Relaxed structures from a DFT study of these cases:
- a C dangling bond (backed by three Si) with added Cl near the interface of Al2O3 on 4H-SiC(0001)
- a C dangling bond (backed by three Si) near the interface of Al2O3 on 4H-SiC(0001)

They can include metastable forms and reference structures, such as a clean host or a free molecule. Learned potentials proposed many of the starting structures, and made any amorphous part.

A periodic cell (Al50C75ClH3O81Si75), relaxed in r2SCAN:
285
Lattice="11.0974 0 0 -0.4268 11.0892 0 0.2194 0.2714 24.2736" pbc="T T T"
C 8.122 0.757 0.096
C 4.176 4.377 0.107
C 10.284 3.036 0.213
C 7.258 3.694 0.17
C 6.432 6.604 0.213
C 0.386 8.162 0.196
C 5.545 9.582 0.186
C 11.091 0.044 0.318
C 3.385 7.465 0.259
C 8.617 8.865 0.272
C 2.521 10.419 0.258
C 5.113 1.472 0.412
C 2.136 2.272 0.424
C 1.255 5.186 0.373
C 9.409 5.936 0.42
Si 4.675 6.131 0.736
Si 6.461 0.199 0.819
Si 8.556 2.483 0.777
Si 5.541 3.273 0.825
Si 6.841 8.345 0.803
Si 0.387 1.791 0.927
Si 7.681 5.402 0.889
Si 1.658 6.972 0.853
Si 3.87 9.16 0.887
Si 0.814 9.845 0.892
Si 8.94 10.633 0.864
Si 3.393 1.005 1.011
Si 2.581 4.005 1.02
Si 10.658 4.699 1.038
Si 9.864 7.655 0.985
C 6.421 0.264 2.73
C 8.552 2.488 2.718
C 5.55 3.24 2.738
C 4.687 6.183 2.694
C 6.858 8.398 2.722
C 3.418 1.013 2.845
C 0.433 1.767 2.81
C 7.686 5.431 2.781
C 1.707 6.931 2.769
C 9.836 7.669 2.843
C 3.842 9.168 2.769
C 0.862 9.887 2.785
C 8.968 10.633 2.764
C 2.572 3.985 2.861
C 10.677 4.707 2.876
Si 1.7 0.519 3.44
Si 9.813 1.269 3.41
Si 6.847 2.002 3.364
Si 3.866 2.754 3.443
Si 8.954 4.203 3.432
Si 5.972 4.967 3.39
Si 3.004 5.725 3.418
Si 8.116 7.166 3.412
Si 5.137 7.908 3.358
Si 2.141 8.655 3.414
Si 10.249 9.404 3.426
Si 7.269 10.123 3.39
Si 4.297 10.869 3.422
Si 0.863 3.479 3.474
Si 0.019 6.445 3.462
C 1.721 0.53 5.322
C 9.827 1.279 5.309
C 6.844 2.009 5.278
C 3.867 2.752 5.325
C 0.875 3.488 5.347
C 8.971 4.223 5.322
C 5.984 4.973 5.292
C 3.01 5.718 5.314
C 0.024 6.449 5.34
C 8.121 7.184 5.307
C 5.14 7.921 5.275
C 2.154 8.663 5.31
C 10.26 9.415 5.313
C 7.271 10.137 5.29
C 4.292 10.88 5.308
Si 6.425 0.284 5.928
Si 3.435 1.024 5.941
Si 8.542 2.504 5.942
Si 5.577 3.25 5.933
Si 7.693 5.463 5.938
Si 4.717 6.207 5.939
Si 9.832 7.687 5.939
Si 6.842 8.417 5.933
Si 3.866 9.154 5.934
Si 0.874 9.893 5.943
Si 8.976 10.642 5.934
Si 0.442 1.762 5.951
Si 2.587 3.991 5.952
Si 10.686 4.723 5.957
Si 1.733 6.942 5.956
C 6.425 0.29 7.815
C 3.442 1.034 7.822
C 0.456 1.768 7.831
C 8.545 2.514 7.832
C 5.586 3.262 7.821
C 2.595 3.994 7.837
C 10.694 4.73 7.837
C 7.709 5.477 7.823
C 4.726 6.214 7.833
C 1.741 6.941 7.84
C 9.841 7.697 7.817
C 6.847 8.429 7.827
C 3.87 9.165 7.83
C 0.886 9.893 7.824
C 8.984 10.651 7.817
Si 5.155 1.536 8.445
Si 10.262 2.999 8.45
Si 10.703 11.125 8.448
Si 8.122 0.783 8.459
Si 2.17 2.269 8.463
Si 7.282 3.771 8.484
Si 4.306 4.487 8.469
Si 1.31 5.218 8.477
Si 9.415 5.979 8.461
Si 6.437 6.703 8.48
Si 3.447 7.445 8.478
Si 0.455 8.168 8.463
Si 8.558 8.928 8.459
Si 5.574 9.66 8.483
Si 2.591 10.402 8.464
C 5.159 1.554 10.314
C 10.259 2.996 10.327
C 9.439 6.004 10.332
C 8.566 8.946 10.338
C 10.72 11.118 10.329
C 8.115 0.788 10.358
C 2.182 2.281 10.372
C 7.292 3.799 10.405
C 4.309 4.488 10.369
C 1.315 5.21 10.381
C 6.451 6.709 10.373
C 3.447 7.452 10.38
C 0.474 8.163 10.353
C 5.573 9.669 10.401
C 2.597 10.418 10.365
Si 0.458 1.766 10.912
Si 8.546 2.517 10.911
Si 8.998 10.665 10.943
Si 6.4 0.317 11.002
Si 3.472 1.058 10.965
Si 5.587 3.262 10.996
Si 2.605 4.004 10.983
Si 10.678 4.735 10.962
Si 4.746 6.221 10.977
Si 1.743 6.924 10.99
Si 9.854 7.727 10.973
Si 6.867 8.435 11.018
Si 3.865 9.178 11.002
Si 0.899 9.881 10.96
Si 7.772 5.545 11.064
H 0.469 1.731 12.39
O 10.574 4.686 12.547
H 4.712 6.194 12.471
O 6.215 0.437 12.641
O 3.603 1.126 12.63
O 8.458 2.48 12.569
O 9.786 7.913 12.625
O 6.933 8.326 12.615
O 0.898 9.679 12.608
O 9.139 10.774 12.575
O 5.555 3.157 12.661
O 2.723 4.022 12.659
O 8.015 5.718 12.697
O 1.845 6.891 12.654
O 3.74 9.297 12.659
Al 8.168 7.51 13.559
Al 4.296 10.936 13.569
Al 6.901 2.334 13.702
Al 3.779 2.776 13.714
Al 9.321 4.169 13.672
Al 2.09 8.549 13.683
Al 10.295 9.486 13.716
Al 9.64 1.093 13.776
Al 2.581 5.477 13.926
O 10.322 2.702 14.195
O 10.624 11.209 14.414
O 8.021 1.053 14.585
O 7.71 3.775 14.588
O 8.806 8.963 14.612
O 5.016 1.806 14.695
O 2.161 1.918 14.705
O 2.956 7.153 14.713
O 2.799 10.291 14.651
O 3.854 4.357 14.787
O 0.571 8.797 14.83
O 1.229 4.694 14.939
Al 1.231 11.251 14.91
Al 0.749 2.942 15.017
O 9.69 5.355 15.069
O 5.311 10.383 15.101
O 7.592 6.935 15.212
Al 7.79 5.225 15.636
Al 6.748 11.235 15.775
Al 0.102 5.651 15.913
Al 3.974 9.668 16.07
Al 8.227 8.431 16.198
Al 4.86 1.539 16.44
Al 4.397 4.456 16.46
Al 2.95 7.245 16.47
O 0.09 2.457 16.627
O 6.184 4.546 16.608
O 1.09 6.93 16.672
Al 0.513 8.682 16.661
O 0.843 10.936 16.667
O 6.58 1.574 16.839
O 4.635 8.03 16.81
O 2.436 8.975 16.87
O 7.442 10.035 16.873
O 9.799 8.492 17.105
O 3.741 11.145 17.091
O 8.583 4.859 17.283
O 3.267 5.639 17.255
O 4.172 2.889 17.351
Al 7.169 3.254 17.478
O 0.121 4.908 17.591
Al 0.505 1.13 17.749
Al 10.142 3.514 17.699
O 7.371 7.453 17.723
Al 2.165 10.634 17.867
O 8.704 2.539 18.088
Al 5.687 7.749 18.201
Al 1.751 5.356 18.279
Al 8.659 6.372 18.322
O 2.161 1.274 18.519
O 0.65 9.057 18.577
Al 7.205 10.187 18.632
O 9.938 11.156 18.567
Al 9.983 9.035 18.925
O 5.617 9.446 18.93
Al 3.505 2.423 18.995
O 2.256 3.801 19.008
O 10.861 2.508 19.125
O 6.362 3.494 19.18
Al 9.376 1.352 19.334
O 7.632 0.689 19.407
O 9.852 7.175 19.355
O 2.747 10.096 19.414
O 5.42 6.423 19.492
O 4.947 1.198 19.588
O 1.623 6.536 19.63
O 8.294 9.267 19.592
Al 4.396 10.466 19.744
O 8.207 5.444 19.758
Al 1.84 8.438 19.772
Al 6.538 5.097 19.929
Al 6.519 1.922 19.994
Al 1.21 2.835 20.112
O 3.454 8.133 20.497
Al 9.451 6.249 20.893
O 1.295 1.222 21.008
O 3.322 2.714 20.996
Al 4.442 6.875 21.009
O 10.234 9.577 21.031
O 9.615 1.071 21.155
O 0.68 4.167 21.154
Al 1.457 5.845 21.325
Al 8.51 9.128 21.399
O 7.421 2.369 21.534
O 3.344 5.534 21.517
O 1.393 8.934 21.484
O 4.502 10.237 21.492
Al 10.654 11.254 21.512
O 6.484 5.115 21.742
O 8.279 7.346 21.679
O 10.994 6.777 21.759
O 5.737 7.834 21.849
O 7.251 10.326 21.923
O 9.281 4.668 22.018
Al 3.023 9.272 22.011
Al 2.685 1.34 22.096
Al 8.272 0.906 22.335
Al 7.691 3.931 22.456
Al 3.51 4.053 22.503
Al -0.024 8.479 22.495
Al 5.754 9.546 22.5
Al 6.885 6.735 22.556
Al 10.873 4.155 22.709
Cl 5.16 1.751 22.865
O 2.582 10.848 23.006
O 3.511 7.994 23.105
O 9.305 9.105 23.138
O 0.315 0.367 23.171
O 2.447 2.69 23.228
O 1.323 5.156 23.195
H 9.687 6.252 23.606

A periodic cell (Al50C75ClH3O81Si75, charge -1, net moment 1 μB), relaxed in r2SCAN:
285
Lattice="11.0974 0 0 -0.4268 11.0892 0 0.2194 0.2714 24.2736" pbc="T T T"
C 8.193 0.813 0.102
C 10.359 3.121 0.196
C 7.352 3.781 0.178
C 4.305 4.484 0.182
C 6.499 6.686 0.226
C 0.471 8.252 0.174
C 5.606 9.634 0.232
C 0.065 0.113 0.285
C 8.685 8.934 0.274
C 2.612 10.524 0.325
C 2.248 2.372 0.389
C 1.315 5.289 0.381
C 9.485 6.017 0.424
C 3.457 7.564 0.381
C 5.208 1.567 0.562
Si 6.516 0.28 0.827
Si 8.629 2.542 0.758
Si 5.643 3.327 0.836
Si 4.763 6.224 0.792
Si 6.903 8.424 0.812
Si 0.483 1.869 0.855
Si 7.752 5.479 0.889
Si 1.72 7.057 0.888
Si 0.894 9.939 0.893
Si 9.01 10.71 0.857
Si 3.501 1.112 1.028
Si 2.662 4.095 0.996
Si 10.728 4.773 1.045
Si 9.94 7.735 0.977
Si 3.95 9.254 0.96
C 8.618 2.546 2.712
C 4.754 6.255 2.732
C 6.922 8.456 2.739
C 6.494 0.317 2.762
C 0.505 1.826 2.768
C 5.627 3.313 2.769
C 2.633 4.058 2.85
C 7.751 5.497 2.786
C 1.763 7.002 2.795
C 9.903 7.731 2.841
C 3.907 9.248 2.829
C 0.923 9.951 2.79
C 9.031 10.686 2.765
C 3.477 1.086 2.874
C 10.735 4.767 2.88
Si 1.761 0.584 3.43
Si 9.881 1.325 3.385
Si 6.911 2.056 3.366
Si 3.93 2.823 3.441
Si 9.012 4.256 3.423
Si 6.039 5.031 3.402
Si 3.061 5.789 3.424
Si 8.179 7.226 3.409
Si 5.201 7.978 3.38
Si 2.201 8.725 3.43
Si 10.31 9.465 3.422
Si 7.333 10.18 3.397
Si 4.362 10.947 3.443
Si 0.926 3.534 3.453
Si 0.075 6.503 3.465
C 1.765 0.577 5.32
C 9.88 1.322 5.295
C 6.896 2.055 5.283
C 3.915 2.806 5.328
C 0.924 3.53 5.335
C 9.019 4.265 5.317
C 6.036 5.023 5.303
C 3.056 5.766 5.32
C 0.069 6.492 5.343
C 8.173 7.229 5.307
C 5.189 7.971 5.291
C 2.198 8.711 5.324
C 10.309 9.458 5.313
C 7.323 10.18 5.298
C 4.34 10.934 5.327
Si 6.474 0.329 5.924
Si 3.479 1.074 5.934
Si 0.487 1.804 5.94
Si 8.592 2.544 5.928
Si 5.627 3.295 5.927
Si 2.631 4.035 5.943
Si 10.731 4.761 5.945
Si 7.743 5.506 5.931
Si 4.763 6.252 5.936
Si 9.878 7.729 5.934
Si 6.892 8.46 5.928
Si 3.911 9.203 5.935
Si 0.917 9.94 5.941
Si 9.025 10.685 5.924
Si 1.775 6.986 5.954
C 6.459 0.32 7.809
C 3.473 1.066 7.817
C 0.489 1.797 7.824
C 8.582 2.54 7.821
C 5.621 3.29 7.817
C 2.626 4.024 7.831
C 10.727 4.755 7.829
C 7.746 5.505 7.816
C 4.757 6.243 7.826
C 1.77 6.97 7.839
C 9.874 7.725 7.811
C 6.882 8.455 7.817
C 3.902 9.196 7.829
C 0.918 9.926 7.824
C 9.019 10.681 7.811
Si 8.152 0.809 8.444
Si 5.186 1.561 8.431
Si 10.293 3.021 8.441
Si 8.587 8.951 8.444
Si 10.733 11.154 8.443
Si 2.199 2.296 8.451
Si 7.32 3.795 8.466
Si 4.337 4.516 8.453
Si 1.337 5.243 8.467
Si 9.449 6.004 8.451
Si 6.468 6.728 8.463
Si 3.476 7.47 8.466
Si 0.482 8.198 8.456
Si 5.609 9.685 8.467
Si 2.62 10.431 8.456
C 8.127 0.796 10.338
C 5.179 1.565 10.302
C 10.276 3 10.319
C 9.459 6.011 10.323
C 6.467 6.718 10.346
C 0.483 8.18 10.345
C 8.577 8.951 10.319
C 10.733 11.133 10.329
C 2.201 2.293 10.358
C 7.321 3.805 10.387
C 4.331 4.503 10.351
C 1.328 5.218 10.373
C 3.461 7.461 10.363
C 5.596 9.677 10.373
C 2.615 10.434 10.355
Si 0.478 1.778 10.911
Si 8.562 2.514 10.902
Si 5.615 3.276 10.946
Si 9.001 10.666 10.911
Si 6.414 0.318 10.984
Si 3.488 1.071 10.95
Si 2.624 4.014 10.953
Si 10.688 4.735 10.956
Si 7.784 5.551 11.037
Si 4.766 6.236 10.961
Si 1.751 6.937 10.965
Si 9.859 7.732 10.961
Si 6.877 8.437 11.002
Si 3.889 9.184 10.966
Si 0.913 9.896 10.956
H 0.502 1.741 12.387
O 10.556 4.64 12.537
H 4.737 6.208 12.452
O 9.062 10.727 12.547
O 6.201 0.408 12.624
O 3.616 1.143 12.624
O 8.446 2.434 12.564
O 5.58 3.169 12.618
O 2.76 4.004 12.633
O 1.807 6.885 12.621
O 9.738 7.892 12.611
O 6.905 8.294 12.599
O 3.794 9.282 12.61
O 0.899 9.698 12.597
O 7.98 5.705 12.666
Al 4.256 10.851 13.5
Al 3.966 2.838 13.579
Al 8.092 7.408 13.557
Al 6.88 2.289 13.724
Al 9.326 4.062 13.663
Al 1.978 8.46 13.676
Al 10.135 9.419 13.689
Al 9.558 1.026 13.769
Al 2.539 5.368 13.949
O 10.307 2.597 14.178
O 10.476 11.1 14.409
O 7.951 0.992 14.605
O 5.074 1.83 14.636
O 7.695 3.722 14.568
O 8.668 8.885 14.607
O 2.707 10.122 14.585
O 3.901 4.31 14.743
O 2.865 7.028 14.71
O 0.434 8.716 14.731
O 2.039 1.665 14.844
O 1.229 4.514 14.946
Al 1.097 11.036 14.852
O 9.704 5.206 15.032
Al 0.699 2.763 15.084
O 5.161 10.386 15.117
O 7.584 6.788 15.221
Al 7.882 5.09 15.712
Al 6.67 11.14 15.774
Al 0.079 5.458 15.943
Al 3.816 9.542 16.034
Al 8.114 8.347 16.211
Al 4.715 1.313 16.285
Al 4.406 4.312 16.43
Al 2.8 7.101 16.471
Al 0.329 8.574 16.549
O 0.921 6.848 16.573
O 0.601 10.623 16.584
O 11.007 2.305 16.672
O 6.196 4.32 16.727
O 4.495 7.947 16.8
O 2.261 8.812 16.752
O 6.385 1.341 16.892
O 7.347 9.975 16.884
O 3.489 11.015 17.043
O 9.675 8.455 17.108
O 4.008 2.693 17.169
O 3.212 5.46 17.218
O 8.812 4.979 17.306
Al 0.267 0.845 17.585
O 0.281 4.658 17.571
Al 6.863 2.915 17.696
O 7.249 7.383 17.682
Al 10.028 3.492 17.759
Al 1.926 10.292 17.842
O 8.54 2.538 18.069
Al 5.6 7.757 18.176
Al 1.826 5.079 18.341
O 1.879 0.912 18.434
Al 8.562 6.385 18.351
O 9.652 11.169 18.531
Al 3.24 2.04 18.644
O 0.514 9.06 18.598
Al 7.087 10.303 18.663
O 5.526 9.452 18.844
Al 9.823 9.048 18.946
O 2.292 3.486 19.13
O 2.796 9.551 19.206
O 10.622 2.62 19.289
O 6.13 3.437 19.315
O 9.782 7.176 19.34
Al 9.173 1.411 19.447
O 7.363 0.783 19.545
O 4.539 1.076 19.542
O 1.66 6.394 19.503
O 5.236 6.51 19.53
O 8.112 9.237 19.558
Al 4.246 10.365 19.637
O 8.034 5.499 19.775
Al 1.598 8.315 19.822
Al 6.368 5.102 19.973
Al 0.992 2.871 20.198
Al 5.971 2.026 20.464
Al 9.447 6.324 20.892
O 10.099 9.555 20.904
O 1.591 1.409 21.075
Al 4.299 6.982 21.081
O 2.707 7.762 21.129
O 9.719 0.976 21.161
O 0.765 4.288 21.188
O 4.28 9.866 21.308
O 4.301 2.848 21.365
Al 1.636 5.995 21.38
Al 8.429 9.146 21.373
O 1.192 9.602 21.483
Al -0.176 11.164 21.457
O 7.561 2.506 21.566
O 3.468 5.492 21.601
O 0.014 7.011 21.599
O 8.25 7.371 21.691
O 6.446 5.132 21.805
O 5.66 7.838 21.851
O 9.358 4.817 22.004
O 7.225 10.288 21.954
Al 3.128 1.527 22.081
Al 2.797 9.36 22.191
Al 8.309 0.92 22.315
Cl 5.625 0.936 22.443
Al 7.78 4.019 22.457
Al -0.083 8.624 22.479
Al 5.63 9.606 22.506
Al 3.99 4.133 22.593
Al 6.842 6.777 22.559
Al 10.939 4.303 22.722
O 0.241 0.316 23.143
O 9.32 9.112 23.126
O 2.69 11.013 23.084
O 2.72 2.839 23.207
O 1.256 5.397 23.214
O 3.639 8.275 23.281
H 9.743 6.332 23.609

A periodic cell (Al50C75ClH3O81Si75), relaxed in r2SCAN:
285
Lattice="11.0974 0 0 -0.4268 11.0892 0 0.2194 0.2714 24.2736" pbc="T T T"
C 8.163 0.794 0.106
C 4.295 4.41 0.134
C 10.321 3.072 0.226
C 7.321 3.733 0.218
C 0.424 8.183 0.195
C 5.581 9.616 0.214
C 0.066 0.089 0.282
C 2.244 2.293 0.274
C 6.487 6.667 0.257
C 3.425 7.486 0.29
C 8.671 8.919 0.272
C 2.572 10.416 0.343
C 5.194 1.486 0.446
C 1.285 5.217 0.376
C 9.455 5.97 0.436
Si 8.597 2.513 0.797
Si 4.743 6.17 0.762
Si 6.888 8.395 0.819
Si 8.987 10.68 0.836
Si 6.519 0.221 0.863
Si 0.45 1.851 0.882
Si 5.622 3.289 0.851
Si 2.65 4.033 0.936
Si 7.725 5.444 0.91
Si 1.696 6.995 0.873
Si 3.923 9.17 0.927
Si 0.858 9.849 0.913
Si 3.476 1.028 1.005
Si 9.904 7.691 0.99
Si 10.702 4.734 1.064
C 8.596 2.512 2.732
C 4.731 6.21 2.708
C 6.905 8.432 2.737
C 9.024 10.667 2.745
C 6.473 0.283 2.76
C 3.457 1.044 2.839
C 0.498 1.797 2.768
C 5.599 3.256 2.756
C 2.615 4.004 2.804
C 7.727 5.46 2.798
C 1.741 6.956 2.78
C 9.872 7.696 2.847
C 3.883 9.188 2.796
C 0.89 9.909 2.793
C 10.711 4.731 2.891
Si 1.744 0.542 3.43
Si 9.864 1.297 3.396
Si 6.892 2.022 3.381
Si 3.905 2.782 3.433
Si 8.99 4.226 3.443
Si 6.013 4.988 3.398
Si 3.041 5.742 3.405
Si 8.154 7.191 3.421
Si 5.182 7.932 3.373
Si 2.177 8.676 3.424
Si 10.283 9.428 3.431
Si 7.322 10.15 3.399
Si 4.339 10.893 3.428
Si 0.913 3.508 3.455
Si 0.052 6.47 3.469
C 1.751 0.546 5.312
C 9.867 1.295 5.296
C 6.878 2.025 5.286
C 3.896 2.771 5.316
C 0.91 3.502 5.331
C 9.002 4.238 5.327
C 6.015 4.989 5.296
C 3.038 5.73 5.304
C 0.052 6.465 5.343
C 8.153 7.2 5.313
C 5.173 7.938 5.281
C 2.182 8.679 5.314
C 10.289 9.429 5.315
C 7.311 10.154 5.293
C 4.322 10.899 5.309
Si 6.457 0.298 5.925
Si 3.464 1.042 5.932
Si 0.475 1.778 5.943
Si 8.576 2.517 5.939
Si 5.607 3.265 5.93
Si 2.617 4.006 5.945
Si 7.723 5.477 5.94
Si 4.744 6.221 5.934
Si 9.86 7.701 5.944
Si 6.875 8.433 5.934
Si 3.895 9.169 5.933
Si 0.901 9.908 5.941
Si 9.011 10.658 5.933
Si 10.716 4.735 5.953
Si 1.76 6.954 5.953
C 6.446 0.296 7.806
C 3.462 1.043 7.81
C 0.477 1.776 7.822
C 8.57 2.519 7.827
C 5.608 3.27 7.815
C 2.614 4.003 7.828
C 10.715 4.735 7.833
C 7.731 5.484 7.822
C 4.745 6.222 7.824
C 1.76 6.949 7.837
C 9.862 7.704 7.818
C 6.869 8.436 7.821
C 3.89 9.173 7.824
C 0.906 9.902 7.821
C 9.007 10.659 7.813
Si 8.141 0.788 8.449
Si 5.175 1.541 8.432
Si 2.189 2.276 8.45
Si 10.283 3.003 8.447
Si 10.723 11.132 8.445
Si 7.306 3.776 8.477
Si 4.324 4.495 8.457
Si 1.326 5.224 8.472
Si 9.436 5.985 8.462
Si 6.455 6.709 8.472
Si 3.465 7.45 8.47
Si 0.472 8.176 8.464
Si 8.576 8.932 8.454
Si 5.595 9.666 8.473
Si 2.609 10.409 8.455
C 8.123 0.782 10.34
C 5.171 1.552 10.298
C 10.271 2.991 10.325
C 9.449 6.002 10.333
C 8.572 8.939 10.329
C 10.728 11.118 10.327
C 2.193 2.279 10.352
C 7.31 3.795 10.399
C 4.32 4.49 10.352
C 1.32 5.208 10.376
C 6.458 6.709 10.357
C 3.455 7.45 10.369
C 0.48 8.164 10.357
C 5.584 9.667 10.382
C 2.607 10.418 10.35
Si 3.48 1.056 10.943
Si 0.473 1.764 10.909
Si 8.558 2.503 10.904
Si 9 10.656 10.924
Si 6.408 0.311 10.985
Si 5.602 3.263 10.96
Si 2.614 4 10.956
Si 10.68 4.729 10.965
Si 4.757 6.221 10.966
Si 1.75 6.922 10.98
Si 9.855 7.724 10.978
Si 6.869 8.431 11.01
Si 3.877 9.176 10.981
Si 0.91 9.884 10.961
Si 7.776 5.547 11.059
H 0.498 1.727 12.385
O 10.553 4.665 12.55
H 4.722 6.19 12.458
O 6.208 0.42 12.624
O 3.6 1.125 12.607
O 8.46 2.42 12.561
O 5.56 3.158 12.628
O 2.731 4.001 12.63
O 1.838 6.875 12.644
O 9.751 7.903 12.63
O 6.906 8.315 12.608
O 3.764 9.286 12.629
O 0.907 9.695 12.606
O 9.093 10.734 12.556
O 7.98 5.731 12.686
Al 4.272 10.884 13.531
Al 3.885 2.812 13.603
Al 8.106 7.458 13.57
Al 6.891 2.282 13.693
Al 9.349 4.091 13.699
Al 2.037 8.506 13.687
Al 10.186 9.438 13.716
Al 9.585 1.049 13.763
Al 2.554 5.435 13.922
O 10.332 2.627 14.18
O 10.524 11.141 14.412
O 7.976 0.998 14.588
O 5.029 1.787 14.608
O 7.724 3.722 14.561
O 8.703 8.922 14.63
O 2.744 10.183 14.617
O 3.875 4.345 14.726
O 2.908 7.1 14.73
O 2.095 1.76 14.768
O 0.492 8.756 14.777
Al 1.147 11.111 14.839
O 1.237 4.604 14.935
Al 0.742 2.847 15.046
O 9.708 5.23 15.107
O 5.226 10.344 15.098
O 7.595 6.846 15.238
Al 7.822 5.136 15.677
Al 6.694 11.157 15.764
Al 0.118 5.547 15.952
Al 3.89 9.593 16.065
Al 8.142 8.377 16.239
Al 4.746 1.428 16.3
Al 4.402 4.409 16.401
O 6.191 4.415 16.546
Al 2.852 7.174 16.494
O 0.993 6.911 16.625
Al 0.401 8.646 16.612
O 0.669 10.715 16.598
O 11.113 2.405 16.653
O 6.427 1.422 16.805
O 2.341 8.904 16.849
O 4.538 7.979 16.864
O 7.359 10.008 16.918
O 3.575 11.104 17.035
O 9.717 8.517 17.109
O 4.038 2.806 17.172
O 8.655 4.888 17.345
O 3.216 5.533 17.256
Al 7.037 3.033 17.441
Al 0.326 0.942 17.566
O 0.247 4.768 17.599
Al 10.035 3.536 17.683
O 7.247 7.418 17.741
O 8.644 2.409 17.814
Al 2.019 10.493 17.819
Al 5.59 7.748 18.281
O 1.936 1.131 18.37
Al 1.802 5.21 18.381
Al 8.402 6.266 18.44
O 0.549 8.997 18.612
O 9.817 11.283 18.641
Al 3.31 2.209 18.675
Al 7.08 10.3 18.682
Al 9.866 8.891 18.922
O 5.509 9.488 18.946
O 6.403 3.459 19.029
O 2.29 3.602 19.199
Al 9.155 1.471 19.327
O 10.519 2.759 19.281
O 9.696 7.085 19.338
O 2.683 10.018 19.346
O 7.387 0.825 19.499
O 4.622 1.268 19.598
O 5.291 6.421 19.58
O 8.194 9.31 19.579
O 1.646 6.45 19.662
Al 4.28 10.524 19.737
Al 1.765 8.429 19.81
O 7.927 5.451 19.908
Al 0.933 2.877 20.112
Al 6.214 4.906 20.118
Al 6.105 2.198 20.227
O 3.327 8.127 20.615
Al 9.351 6.258 20.92
O 1.322 1.319 20.968
O 4.995 3.589 20.988
O 10.17 9.577 20.958
Al 4.412 6.944 21.103
O 9.561 1.087 21.162
O 0.687 4.183 21.232
Al 10.601 11.257 21.3
Al 1.492 5.838 21.417
Al 8.456 9.208 21.389
O 1.324 9.121 21.503
O 4.43 10.265 21.476
O 7.425 2.496 21.596
O 3.341 5.605 21.683
O 10.989 6.848 21.688
O 8.303 7.451 21.74
O 5.73 7.939 21.877
O 7.219 10.394 21.947
O 6.489 5.277 21.964
Al 2.982 9.296 22.046
O 9.275 4.751 22.055
Al 8.203 0.999 22.326
Al 4.109 4.168 22.44
Al 7.683 4.035 22.51
Al -0.053 8.497 22.481
Al 5.714 9.643 22.509
Al 2.077 1.157 22.574
Al 6.899 6.872 22.604
Al 10.839 4.246 22.749
Cl 5.254 1.5 22.93
O 2.691 2.763 23.012
O 0.457 0.515 23.064
O 3.521 8.041 23.144
O 9.359 9.236 23.13
O 2.572 10.811 23.118
O 1.175 5.302 23.238
H 9.723 6.29 23.622
